DFT results

We ran PET-OMAD-S (machine-learned potential) on Li (space group Im-3m) and found that its Poisson's ratio (Hill average) is 0.387. As measured, it has a Poisson's ratio of 0.362 (bcc, 298 K, annealed). When sphalerite-type cadmium(II) telluride ((001) plane strained biaxially by +0.5%) is calculated with DFT (PBEsol), the Poisson's ratio (Hill average) is 0.346, the longitudinal speed of sound in a polycrystal is 3.221 km/s, the transverse speed of sound in a polycrystal is 1.563 km/s and the elastic Debye temperature is 160.7 K. When unstrained CdTe (sphalerite, F-43m) is measured, the Debye temperature is 164 K (0 K). When unstrained CdTe (zincblende, F-43m) is measured, the Poisson's ratio is 0.41, the longitudinal speed of sound is 3.4 km/s (300 K) and the transverse speed of sound is 1.7 km/s (300 K).